Computed values

compound; system; theory; average net atomic charge (Bader) per Hf atom bonded to it before the recoil is applied [e]; average net atomic charge (Bader) per O atom bonded to it before the recoil is applied [e]; average net atomic charge (Bader) per S atom bonded to it before the recoil is applied [e]
reconstruction of clean monoclinic HfO₂(001) in which S was then put in place of O at 11.4 per nm²; recoil ejection of HfS from the surface, kick along the outward normal to the group HfS as a whole with ligands that it shared with its neighbours, which has 2 Hf-O, 4 Hf-S and 2 S-Hf bonds to the surface and whose Hf lies 1.36 Å below the highest atom, 1.06 nm² cell at 0 K; r2SCAN meta-GGA; 2.30; -1.30; -1.11